amorphous ternary oxide containing gallium and zinc in a mole ratio of 1 to 1, Zn atom (bonded to 4 O at 1.93 to 2.03 Å) (the higher in coupling of 2 such), sample 4, generated by quenching, no defect introduced by HSE06 on r2SCAN geometries (remark: such values missed their lab check; a learned potential made the glass) → ⁶⁷Zn quadrupole coupling constant (C_Q) 16.6 MHz
amorphous ternary oxide containing gallium and zinc in a mole ratio of 1 to 2, Zn atom (bonded to 4 O; 2.98 Å from the defect) at interstitial H (charge -1; as H on metal; nearest metals Ga at 1.6 Å, Ga at 2.4 Å, Zn at 3.0 Å, Zn at 3.2 Å and Zn at 3.3 Å) by r²SCAN (remark: such values missed their lab check; a learned potential made the glass; usually not the lowest form at this charge; includes a lasting rearrangement of the glass) → ⁶⁷Zn quadrupole coupling constant (C_Q) 15.8 MHz, EFG asymmetry parameter η 0.44
amorphous ternary oxide containing gallium and zinc in a mole ratio of 1 to 5, Zn atom (bonded to 3 O; to 4 O without the defect; 2.77 Å from the defect) at an O vacancy holding one H (charge +1; as H on metal; the missing O was bonded to 5 Zn; nearest metals Zn at 2.1 Å, Zn at 2.1 Å, Zn at 2.4 Å, Zn at 2.4 Å and Zn at 2.8 Å) by LAK on r2SCAN geometries (remark: such values missed their lab check; a learned potential made the glass) → ⁶⁷Zn quadrupole coupling constant (C_Q) 52.2 MHz
amorphous ternary oxide containing indium and zinc in a mole ratio of 2 to 1, Zn atom (bonded to 5 O; 2.79 Å from the defect) at interstitial H (charge -1; as a hydroxyl; nearest metals In at 2.4 Å, In at 2.7 Å, In at 2.7 Å, In at 2.8 Å and Zn at 2.8 Å) by HSE06 on r2SCAN geometries (remark: such values missed their lab check; a learned potential made the glass; the structure isn't a minimum in HSE06; it may ionize in a larger cell; metals trap two of the electrons, and in HSE06 such forms are almost never as stable as charge +1) → ⁶⁷Zn quadrupole coupling constant (C_Q) 12.6 MHz
amorphous ternary oxide containing indium and zinc in a mole ratio of 1 to 3, Zn atom (bonded to 4 O; 3.17 Å from the defect) at interstitial H (charge -1; as a hydroxyl; nearest metals Zn at 2.5 Å, Zn at 2.6 Å, Zn at 2.7 Å, Zn at 2.7 Å and In at 2.9 Å) by LAK on r2SCAN geometries (remark: such values missed their lab check; a learned potential made the glass; it may ionize in a larger cell; metals trap two of the electrons, and in HSE06 such forms are almost never as stable as charge +1; includes a lasting rearrangement of the glass) → ⁶⁷Zn quadrupole coupling constant (C_Q) 14.9 MHz
amorphous ternary oxide containing indium and zinc in a mole ratio of 1 to 5, Zn atom (bonded to 4 O; 3.25 Å from the defect) at an O vacancy with one H 2.6 Å away (charge +1; as H on metal; the missing O was bonded to 1 In and 3 Zn; the metals nearest to the vacant site are Zn at 2.4 Å, Zn at 2.6 Å, Zn at 2.7 Å, In at 2.9 Å and Zn at 3.1 Å) by r²SCAN (remark: such values missed their lab check; a learned potential made the glass; includes a lasting rearrangement of the glass) → ⁶⁷Zn quadrupole coupling constant (C_Q) 26.1 MHz, EFG asymmetry parameter η 0.51
amorphous phase of In-Ga-Zn-O with 5:1:6 cation stoichiometry, Zn atom (bonded to 4 O; 3.99 Å from the defect) at interstitial H (charge +1; as a hydroxyl; nearest metals Ga at 2.6 Å, In at 2.7 Å, In at 2.8 Å, In at 2.9 Å and Zn at 3.3 Å) by LAK on r2SCAN geometries (remark: such values missed their lab check; a learned potential made the glass) → ⁶⁷Zn quadrupole coupling constant (C_Q) 28.2 MHz
amorphous ternary oxide containing indium and zinc in a mole ratio of 1 to 1, Zn atom (bonded to 4 O at 1.96 to 2.04 Å), sample 6, generated by quenching, no defect introduced by r²SCAN (remark: such values missed their lab check; a learned potential made the glass) → ⁶⁷Zn quadrupole coupling constant (C_Q) 15.7 MHz, EFG asymmetry parameter η 0.24